Task: estimate the PBE+D3(BJ) result for Sn₂LaLiO₆ (space group Pmm2).
Answer: electron effective mass 0.24 electron masses